Computed values

Compound  Symmetry  System  Method  Remark  Ionisation energy (IE) of the most stable crystal face calculated with HSE06 [eV]  Electron affinity χ calculated with HSE06 [eV]
(0 1 0)-oriented K₂MgTe₂ surface  Ibam  -  HSE06, as a correction to r2SCAN+rVV10  -  4.55  1.29
RaGe2O5  P-1  (12-1) surface  HSE06, as a correction to r2SCAN  a learned potential puts a cut that couldn't be used 0.07 J/m² lower  6.95  2.37
(1 0 -1)-oriented TlIn₃O₄(OH)₄ surface  P-1  -  HSE06, as a correction to r2SCAN+rVV10  from the mean of two faces 0.3 eV apart; about 0.5 eV less on a face of like energy; the crystal distorts in a learned potential  7.83  5.05
(0 1 0)-oriented Ba₂Ta₂O₇ surface  Cmcm  -  HSE06, as a correction to r2SCAN  -  8.18  3.68
RbMo3O9  C2  (001) surface  HSE06, as a correction to r2SCAN  from the mean of two faces 0.6 eV apart; the crystal distorts in a learned potential  6.97  4.47
(1 0 0)-oriented TlIn₂O₃(OH)₃ surface  Pnma  -  HSE06, as a correction to r2SCAN+rVV10  -  7.97  5.09
(0 1 0)-oriented Hf(CN₂)₂ surface  Pbcn  -  HSE06, as a correction to r2SCAN+rVV10  -  7.53  3.40
(1 0 0)-oriented Y₄C₃ surface  I-43d  -  HSE06, as a correction to r2SCAN+rVV10  -  3.35  2.27
(0001)-oriented CsK₃SeS surface  R-3m  -  HSE06, as a correction to r2SCAN  -  2.77  -0.12
(0 1 0)-oriented Cd₅(SH)₂S₃BrCl surface  Pmn2₁  -  HSE06, as a correction to r2SCAN+rVV10  edges about 2.0 eV higher on a face of like energy  8.24  5.90
Mg3Sc2Al8Te8S10  P-3m1  (0001) surface  HSE06, as a correction to r2SCAN+rVV10  -  7.69  5.10
(0 0 1)-oriented Mg₈Hg₃Al₂Se₁₂S₂ surface  P-4m2  -  HSE06, as a correction to r2SCAN+rVV10  -  7.45  5.85